compound, space group, case, method, result
monoclinic LaB₃O₆, C2/c, evaluated at temperature T = 600 K, r2SCAN, frequency at 50% cumulative lattice thermal conductivity 118 cm^-1; frequency at 90% cumulative lattice thermal conductivity 771 cm^-1
orthorhombic HfP₂, Pnma, -, r2SCAN, lattice vibrational free energy at 50 K 44 meV per atom; lattice vibrational free energy at 100 K 41 meV per atom; lattice vibrational free energy at 200 K 29 meV per atom; lattice vibrational free energy at 298 K 7 meV per atom; lattice vibrational free energy at 600 K -102 meV per atom; lattice vibrational free energy at 1000 K -305 meV per atom